HSE06 (relaxed in HSE06) + transition-state theory with r2SCAN prefactors run on H_i in amorphous InGaZnO4 with a low mass density of 4.75 g/cm³, model 1 (168 atoms/cell) (remark: a learned potential made the glass; the activation energy is too high, to judge by measurements) finished: log10 of the defect diffusivity in cm²/s, charge +1, 100 °C = -16.0, log10 of the defect diffusivity in cm²/s, charge +1, 200 °C = -13.1, log10 of the defect diffusivity in cm²/s, charge +1, 300 °C = -11.1, log10 of the defect diffusivity in cm²/s, charge +1, 400 °C = -9.8
HSE06 on r2SCAN geometries (VASP) run on GaSb [F-43m], In on Ga's site at the antiphase boundary on (110), charge 0, relative to its site in the bulk (remark: not checked against measurements) finished: relative energy of the site adjacent to 1 Ga and 3 Sb atoms at a distance of 1.0 Å from the middle of the fault = 0.069 eV, relative energy of the site adjacent to 4 antimony atoms at a distance of 3.3 Å from the middle of the fault = -0.004 eV
ωB97M-V/SMD//B3LYP-D4 run on aqueous cleavage of the B-O bond of B(OH)2-OSi(OH)3 (a cluster model of borosilicate glass) by HO2⁻ (keeping its O-O bond), microsolvated by 3 extra waters, 1 mol/L etchant, associative route (remark: this method missed its lab check) finished: in vacuo electronic energy contribution to the free energy of activation at 25 °C = 41.8 kJ mol⁻¹, solvation contribution to the Gibbs free energy of activation (implicit solvent, 25 °C) = 16.0 kJ mol⁻¹, zero-point energy contribution to the Gibbs free energy of activation at 25 °C = -5.5 kJ mol⁻¹, thermal enthalpy term in the activation free energy at 25 °C = 1.4 kJ mol⁻¹, -TΔS term in the Gibbs free energy barrier at 25 °C = -4.1 kJ mol⁻¹
rev-vdW-DF2 run on SiCl3N(C(CH3)(NCH3))(CH3)_ad → SiCl2N(C(CH3)(NCH3))(CH3)_ad + Cl_ad on CoSi2(111) (Si termination) (remark: the saddle is mainly another motion than the bond's breaking) finished: breaking Si-Cl bond distance at the TS = 2.19 Å, modulus of the imaginary harmonic frequency of the transition structure on a rigid slab = 30 cm-1, net QTAIM charge on the adsorbate in the transition state = -0.67 e, ZPE correction to the forward barrier = -0.04 eV